crystal, symmetry, theory, calculated Eg (direct) [eV]
orthorhombic indium gallium aluminum phosphide InGaAlP3, Imm2, PBE0@PBE, 2.777